formula & system & theory & remark & result \\
\hline
hydroxylated monoclinic ZrO2 (-111) surface with a bridging OH density of 4.5 nm⁻² & reaction O-H* + Ru(EtCp)(NC4H4) → O-Ru(NC4H4)* + EtCpH (Ru(EtCp)(NC4H4) = (ethylcyclopentadienyl)(pyrrolyl)ruthenium), 1.33 nm² of surface per supercell & r2SCAN+rVV10 & this method missed its lab check on barriers; a higher saddle may lie on the way & activation barrier (from the adsorbed state) 2.06 eV; transition-state energy (relative to the separated reactants) 0.39 eV \\
bare α-Al2O3(0001) & band of the C-H stretch of CH3 bonded to N (the 3rd highest in wavenumber of 3 such; 2 modes per cell) at the reacting site after the step SiMe3(NMe2) → SiMe3* + NMe2*, 1.4 nm² cell & DFT (PBEsol) & the product may have lower forms & mean length of the stretching bonds 1.118 Å \\
bare W(100) slab & one impact of a neutral 15 eV He atom, 0° off-normal, 0 K slab, initial line of flight 1.18 Å from W in the top layer and 1.37 Å from W at z = 1.5 Å, depth z positive into the slab from the outermost host atom & r2SCAN molecular dynamics & one trajectory, not a mean & kinetic energy of the slab (at 0.5 fs) 0.00 eV; kinetic energy of the slab (at 2.9 fs) 0.00 eV; kinetic energy of the slab (at 5.3 fs) 0.00 eV; kinetic energy of the slab (at 7.8 fs) 0.00 eV; kinetic energy of the slab (at 10.4 fs) 0.01 eV; kinetic energy of the slab (at 13.4 fs) 0.12 eV \\
adsorbed layer of SiH on Si-terminated C54-TiSi2(111) & slab area 1.36 × 10⁻¹⁴ cm² per cell & rev-vdW-DF2 & not checked against measurements; the surface itself rearranges & mean formation energy per adsorbate (6.6 per nm², against SiH4(g) and H2(g)) -0.41 eV; mean formation energy per adsorbate (8.8 per nm², against SiH4(g) and H2(g)) -0.40 eV; mean formation energy per adsorbate (11.0 per nm², against SiH4(g) and H2(g)) -0.31 eV; mean formation energy per adsorbate (13.2 per nm², against SiH4(g) and H2(g)) -0.18 eV \\
amorphous phase of In-Ga-Zn-O with 4:2:3 cation stoichiometry & Ga atom (neighbours O at 1.87, 1.89, 1.93 and 1.94 Å; H at 1.81 Å; nearest metal In at 3.02 Å; 1.81 Å from the defect) at interstitial H (charge -1; as H on metal; nearest metals Ga at 1.8 Å, In at 1.8 Å, Zn at 2.5 Å, In at 2.8 Å and Ga at 2.8 Å) & HSE06 ΔSCF on r2SCAN geometries & not checked against measurements; a learned potential made the glass; usually not the lowest form at this charge; without the cell's charged background, about 0.2 eV higher per unit of positive charge & core-level Ga 2p binding-energy shift (relative to its element's mean in the defect-free film) 0.07 eV \\
the reaction TiH(NH2)Cl* → TiHCl* + NH2* on N/Ti-terminated TiN(100) & - & RPBE//rev-vdW-DF2 & this method puts whole depositions too far uphill & reaction energy (each species adsorbed separately) 1.33 eV \\
the reaction SiH2Br2* → SiHBr2* + H* on Si-terminated tetragonal MoSi2(112) & - & harmonic transition-state theory on RPBE//rev-vdW-DF2 & the reactant is unbound in this method, so this means little & log10 of the forward rate constant in s⁻¹ (200 °C) 8.2; log10 of the forward rate constant in s⁻¹ (300 °C) 8.8; log10 of the forward rate constant in s⁻¹ (400 °C) 9.3 \\
gas-phase reaction Al(CH3CH(CH2)CH3)F2 → Al(CH3CHCH2)F2 + CH3 & - & optB88-vdW//PBE0-D3(BJ) & not checked against measurements & reaction enthalpy at 298 K 314.9 kJ/mol \\
oxygen vacancy in W(110)/a-HfO2/W(110) stack & interface 2, 1.3 Å from the electrode's outermost plane, site bonded to 1 Hf and 3 W, 8.8×10¹³ /cm² & DFT (PBEsol) & one site in one model; not checked against measurements & formation energy at the electrode's Fermi level (against O2 molecules) 4.12 eV; scavenging energy to move this site's O into the electrode (negative if favourable) (between the electrode's inner atoms) 4.03 eV; energy to move this site's O to the nearer interface (negative if favourable) -0.58 eV \\
amorphous phase of In-Ga-Zn-O with 2:1:1 cation stoichiometry & In atom (neighbours O at 2.12, 2.14, 2.15, 2.19 and 2.35 Å; H at 1.75 Å; nearest metal Ga at 2.97 Å; 1.75 Å from the defect) at interstitial H (charge -1; as H on metal; nearest metals In at 1.8 Å, In at 1.9 Å, Ga at 2.8 Å, In at 3.4 Å and Ga at 3.5 Å) & HSE06 ΔSCF on r2SCAN geometries & not checked against measurements; a learned potential made the glass; usually not the lowest form at this charge; without the cell's charged background, about 0.2 eV higher per unit of positive charge & core-level In 3d binding-energy shift (relative to its element's mean in the defect-free film) -0.26 eV \\
bare Mo(110) & reaction MoO2Cl2 → MoO2Cl* + Cl* at a full inhibitor layer of butylamine (bound by BuNH2 → C4H10N* + ½ H2; 5.9 per nm²), less one molecule per cell,, 1.54 nm² cell & rev-vdW-DF2//r2SCAN+rVV10 & not checked against measurements; from a constrained structure, not a true saddle; the inhibitors move aside, over an unknown barrier; the top may be a constrained point on the way into the layer & transition-state energy (relative to the separated reactants) 0.53 eV \\
a single Cu adatom at a B step (with a triangular microfacet), with Zn in every second site of its edge, of Cu(111) & - & r2SCAN+rVV10 & this method missed its lab check on metal adatoms; the added element's arrangement is assumed & adsorption energy at the step's foot, from the free atom (negative if bound) -3.827 eV \\